Computed values

## Ru(0001) (clean surface), reaction Ru(chd)(CO)3 → Ru(chd)(CO)2* + CO* (Ru(chd)(CO)3 = tricarbonyl(1,3-cyclohexadiene)ruthenium), 1.01 nm² surface unit cell
rev-vdW-DF2//r2SCAN+rVV10 results
remark: not checked against measurements
annealed-surface reaction energy, separated reactants to adsorbed products: -4.15 eV